DFT results

Crystal	Symmetry	Method	Formation energy from the elements [eV/atom]
AuBiCa	P63mc, no. 186	r²SCAN+rVV10	-0.76
antiperovskite InMn3N	Pm-3m, no. 221	r2SCAN	-0.34
O12Pb4TiZr3	Pm, no. 6	r²SCANh	-2.67
MoO12Pr6	R-3, no. 148	r²SCAN+rVV10	-3.40
Li2Cu7Ga3	I4/mmm	r2SCAN	-0.16
As5O14Sc	Pnma, no. 62	r2SCAN	-1.50
MnPt7	P4/mmm, no. 123	r2SCAN	-0.26
Zr2SeS5	Pm	r²SCAN+rVV10	-1.38
Li2SrGeTe4	I-42m	r2SCAN	-0.98
GaNTi2	P63/mmc, no. 194	r2SCAN	-1.33
Li4CrCl6F	R3	r²SCAN+U	-1.99
Tm2RuZn3	R-3m	r2SCAN	-0.46
Bi2CaSe4	R-3m, no. 166	r2SCAN	-0.95
CoMgNi	Amm2, no. 38	r2SCAN	-0.07
InLiMg	P3m1, no. 156	r2SCAN	-0.22
KPbIO6	P312	HSE06	-0.70